DFT results

formula & system & method & remark & infrared intensity gained (per cell, as that of one line of the same height) [km/mol] \\
\hline
(0001) surface of β-Si₃N₄ bearing 6.0 OH and 6.0 NH per square nanometer & gain peak (mostly the antisymmetric deformation of CH3 bonded to N; the 2nd highest in wavenumber of 3 such) in the infrared difference spectrum (after less before, reacting groups only, field normal to the surface, 20 cm-1 line width) of the step O-H* + Hf(NMe2)4 → O-Hf(NMe2)3* + HNMe2, computational cell 1.5 nm² in area & r2SCAN+rVV10 & not checked against measurements; the product may have lower forms & 10 \\
Si(110) covered with hydrogen except at the reacting site & gain peak (mostly the Si-H stretch of SiH bonded to three Si) in the infrared difference spectrum (after less before, reacting groups only, field normal to the surface, 20 cm-1 line width) of the step SnH4(g) → SnH3* + H* (at two bonded surface atoms (bare Si and bare Si)), computational cell 1.3 nm² in area & r2SCAN+rVV10 & not checked against measurements; the product may have lower forms & 8.6 \\
amorphous SiO₂ surface with 4.1 OH groups per nm² & gain peak (mostly the bend of OH bonded to Si) in the infrared difference spectrum (after less before, reacting groups only, field normal to the surface, 20 cm-1 line width) of the step O-H* + SiMe3(NEt2) → O-SiMe2(NEt2)* + CH4, computational cell 1.5 nm² in area & r2SCAN+rVV10 & not checked against measurements; one small patch, and a learned potential made the glass; the product may have lower forms & 33 \\